Simulation summary

Within rev-vdW-DF2, a nanosheet of Sn<sub>3</sub>GeSe<sub>4</sub> [Cm, No. 8] (layer count 2) (remark: doubtful) is found to have a valence band maximum below the vacuum level of 3.9 eV. Within HSE06 hybrid DFT, an In<sub>4</sub>AlAs<sub>5</sub>(010) slab [Cm, No. 8] (4.3 Å thick film) is found to have a valence band maximum below the vacuum level of 5.6 eV. A nanosheet of rucklidgeite (PbBi<sub>2</sub>Te<sub>4</sub>) (layer count 2) was studied in rev-vdW-DF2, where its valence band maximum below the vacuum level equals 5.2 eV. a Li<sub>2</sub>TiO<sub>3</sub>(010) slab [Immm, No. 71] (7.9 Å thick film) was studied in PBEsol+U, where its valence band maximum below the vacuum level equals 6.0 eV.